DFT results

LDA run on Hg5SeTe4 (space group I-4), (100) surface, 10.2 Å film finished: computed minimum vertical band gap = 1.273 eV
r²SCAN run on LaAuZnAs2 (space group P3m1), (11-20) slab, 8.6 Å thick film finished: computed minimum vertical band gap = 0.871 eV
vdW-DF3-opt2 run on Ge2SnF8 (space group C2/m), 2D sheet, 3 ML finished: computed minimum vertical band gap = 3.397 eV
HSE run on Pb4CdSTe4 (space group R-3m), (11-20) slab, 8.8 Å thick film finished: computed minimum vertical band gap = 1.736 eV